Simulation summary

Rb2WOCl5 (space group I4mm), -0.75% uniaxial strain parallel to [001] by r²SCAN+D3(BJ) => calculated band gap Eg 0.0 eV